* Hf3Se (Cmcm): HSE06 calculated VBM–CBM gap 0.00 eV
* AlScO3 (R32): PBEsol (remark: doubtful) harmonic average of the effective mass of holes over crystal directions 1.760 mₑ
* Sc2TmO4I (P4/mmm): PBEsol D(E) averaged from about 0.2 eV below to about 0.2 eV above E_F 0.678 states/eV per atom, DOS spin polarization near E_F -99.99 %, largest single-site spin moment (m_max) 1.816 μB
* SnMg2S3O (Cm), +5.4% shear deformation between [001] and [010]: DD-r2SCANH calculated VBM–CBM gap 1.97 eV